Simulation summary

revTPSS run on tetragonal LaAu2Ga2 (space group I4/mmm) (remark: doubtful: it includes the strain energy of another functional's geometry) finished: ΔE_f = -0.7 eV/atom
r²SCAN run on trigonal CsAlMo2O8 (cesium aluminum molybdate) (space group P-3m1) finished: lowest zone-center optical phonon frequency (negative if imaginary) = -41.29 cm^-1